First-principles data

Crystal  Symmetry  Method  Volume per atom [A^3/atom]
ordered Mg0.75Zn0.25S  No. 215  DFT (r2SCAN)  21.9
CoF4  R-3m  r²SCAN+U  14.6
ordered Mg0.5Cd0.5Se  No. 122  hybrid DFT (HSE06)  27.6
F4 Mg1 Na2  No. 139  r²SCAN+rVV10  12.2
Mg1 O5 Sc1 Ta1  No. 14  r²SCAN+U  12.6
Co1 Mo1 P5 Pd3  No. 3  r²SCAN+rVV10  15.3
Cr1 Cu1 O3  No. 204  r²SCAN+U  9.3
Cu2 Se5 Ta2  No. 166  r²SCAN+rVV10  19.4